{"formula": "BaGeO3", "sg": "P212121", "case": "(001) surface, 6.4 Å film", "xc": "SevenNet-0 (machine-learned potential)", "surface energy [J/m²]": 0.39}
{"formula": "Al3P2As", "case": "(100) surface slab, approx. thickness: 8 Å, orientation: {110} (parent cubic basis), substitution: Sb for outermost As", "xc": "r2SCAN meta-GGA", "ionization potential [eV]": 5.77}
{"formula": "stishovite (SiO2)", "sg": "P42/mnm, tetragonal", "case": "(001) face, slab thickness = 8.1 Å", "xc": "DFT (PBE)", "electron affinity [eV]": 4.18, "experiment": "SiO2 (phase not stated): electron affinity = 0.9 eV"}
{"formula": "MgCd2ZnSe4", "sg": "I-4, tetragonal", "case": "point defect Na_Mg, sublattice concentration 1/4", "xc": "DFT (PBE)", "lattice constant a [Å]": 6.018, "lattice constant c [Å]": 12.25, "mean distance from the doped site to its 4 nearest neighbours [Å]": 2.780, "change in volume per atom [%]": 1.196}
{"formula": "BiSbTe3", "case": "Si substituting for Sb in a sheet, under +0.8% of biaxial strain in its plane, 14.3% Si", "xc": "DFT (PBEsol)", "electron affinity [eV]": 4.91}
{"formula": "SnSiGe2O8", "sg": "P-1, triclinic", "xc": "DFT (PBEsol)", "bulk modulus [GPa]": 233}
{"formula": "monoclinic AlNbO4", "sg": "C2/m", "case": "(100) surface, 17.5 Å film", "xc": "revPBE", "electron affinity [eV]": 4.28}
{"formula": "PtPdSi2", "sg": "Pmn21, orthorhombic", "xc": "DFT-LDA", "density of states within about 0.4 eV of the Fermi level [states/eV per atom]": 0.266}
{"formula": "HfNb2Mo3N6", "sg": "P-62m, hexagonal", "xc": "DFT (PBEsol)", "calculated band gap [eV]": 0.00}
{"formula": "ZrTa7C8", "sg": "I4/mmm, tetragonal", "case": "neutral point defect Va_Ta (site 3 of 3), 32-atom simulation cell, with respect to the elemental phases", "xc": "DFT (PBEsol)", "defect formation energy [eV]": 5.19}
{"formula": "2H-SiC", "sg": "P63mc, hexagonal", "case": "(10-10) face, H-passivated thin film, t = 10.7 Å", "xc": "HSE06@PBE", "electron affinity [eV]": 1.83}
{"formula": "Ag2Nb2N3F3", "sg": "C2, monoclinic", "case": "point defect Co_Ag (next to 3 F and 2 N), doped with 25% cobalt", "xc": "PBEsol+U", "net spin moment of the cell [μB]": 2, "largest spin moment on one atom [μB]": 1.953}
{"formula": "SbFeO3", "sg": "R3m, rhombohedral", "case": "neutral point defect Sb_Fe, 30-site supercell", "xc": "DFT (PBE)", "largest shift of a host atom [Å]": 0.717}
{"formula": "MgBeO2", "sg": "P3m1, trigonal", "case": "(11-20) face, slab thickness = 10.5 Å", "xc": "DFT-LDA", "ionization potential [eV]": 5.57}
{"formula": "MnPd4Zn", "sg": "P21/m, monoclinic", "case": "(010) face, slab thickness = 8.3 Å", "xc": "DFT-LDA", "remark": "not the ground state", "calculated band gap [eV]": 0.00}
{"formula": "Al10InGaN12", "sg": "C2/m, monoclinic", "xc": "DFT-LDA", "remark": "doubtful: it includes the strain energy of another functional's geometry", "energy of formation [eV per atom]": -1.28}